[r2SCAN+rVV10] Pb2Bi2O4Se [I4/mmm], orbitals: Bi O Pb Se: share of O p at the bottom of a free layer's empty states = 6 %, share of Pb s at the bottom of a free layer's empty states = 1 %, share of Pb p at the bottom of a free layer's empty states = 5 %, share of Se s at the bottom of a free layer's empty states = 6 %, share of Se p at the bottom of a free layer's empty states = 0.00 %